| formula | case | functional | normal translational energy En of P at time 7.69 fs [eV] | normal translational energy En of P at time 16.18 fs [eV] | normal translational energy En of P at time 24.52 fs [eV] | normal translational energy En of P at time 36.72 fs [eV] | normal translational energy En of P at time 51.26 fs [eV] | normal translational energy En of P at time 70.74 fs [eV] |
|---|---|---|---|---|---|---|---|---|
| clean GaP(110) | recoil ejection of P from the surface, 1.25 nm² slab at 0 K, P launched at 8.15 eV along the outward normal from 0.01 Å below the top atom, 3 bonds to substrate Ga, single run | r2SCAN molecular dynamics | 7.27 | 5.36 | 3.68 | 2.27 | 1.51 | 1.07 |